Formula  Symmetry  Theory  Average volume per atom [Å³ per atom]
Cs₂SrCdAs₂ (cesium strontium cadmium arsenide)  P4̄m2, No. 115  hybrid DFT (HSE06)  36.2